Calculated properties

tetragonal Rh3NiZn4 (P4/mmm), Au at the Rh position (8-fold site), on 1 of 12 sublattice sites by r²SCAN -> a-axis lattice constant 2.975 Å, lattice constant c 11.74 Å, ⟨d⟩ from the doped site to its 8 NNs 2.654 Å, atomic volume change ΔΩ/Ω0 0.842 %
hexagonal Sc3Pd2NiSn3 (P-62m) by r²SCAN -> a-axis lattice constant 7.380 Å, lattice constant c 3.569 Å
hexagonal Mg15Mn (P-6m2), Zn at the Mg position (site 2 of 5), on 1 of 30 sublattice sites by r²SCAN -> a-axis lattice constant 6.309 Å, lattice constant c 10.05 Å, ⟨d⟩ from the doped site to its 12 NNs 3.088 Å, atomic volume change ΔΩ/Ω0 -1.595 %
Ta2Nb4MoC7 (R-3m), B substituting for C (site 2 of 4), 14.3% B by r²SCAN -> a-axis lattice constant 3.164 Å, lattice constant c 54.31 Å, ⟨d⟩ from the doped site to its 6 NNs 2.268 Å, atomic volume change ΔΩ/Ω0 1.204 %
tetragonal Ru2NiCu (P4/mmm), Mn at the Cu position, on 1 of 9 sublattice sites by r²SCAN -> a-axis lattice constant 2.579 Å, lattice constant c 7.480 Å, ⟨d⟩ from the doped site to its 12 NNs 2.636 Å, atomic volume change ΔΩ/Ω0 0.490 %
LaRhAl4Si2 (P4/mmm), Zn substituting for Al, 1 in 16 by r²SCAN -> a-axis lattice constant 4.235 Å, lattice constant c 8.087 Å, ⟨d⟩ from the doped site to its 9 NNs 2.767 Å, atomic volume change ΔΩ/Ω0 -0.092 %
monoclinic Cd3Hg4Te7 (Cm) by r²SCAN -> a-axis lattice constant 33.14 Å, unit-cell edge length b 4.648 Å, lattice constant c 6.563 Å
Pd16Al15Ga (Fm-3m) by r²SCAN -> a-axis lattice constant 12.21 Å
tetragonal SnPtO4 (I41md) by HSE -> a-axis lattice constant 6.547 Å, lattice constant c 6.356 Å
In8As7Sb (I-42m), Cd substituting for In (next to 3 As and 1 Sb), 1 in 16 by r²SCAN -> a-axis lattice constant 6.142 Å, lattice constant c 24.78 Å, ⟨d⟩ from the doped site to its 4 NNs 2.679 Å, atomic volume change ΔΩ/Ω0 -0.254 %
trigonal Ca2Pd6As3 (P31m), Cd at the Ca position, on 1 of 6 sublattice sites by r²SCAN -> a-axis lattice constant 7.311 Å, lattice constant c 4.379 Å, ⟨d⟩ from the doped site to its 15 NNs 3.211 Å, atomic volume change ΔΩ/Ω0 -0.414 %
triclinic Zr2TaMoC4 (P1) by r²SCAN -> a-axis lattice constant 3.216 Å, unit-cell edge length b 5.566 Å, lattice constant c 5.575 Å